Within DFT (r2SCAN), Ti2Hf3Sr4KON9 [No. 129] is found to have a formation energy from the elements of -1.72 eV atom⁻¹.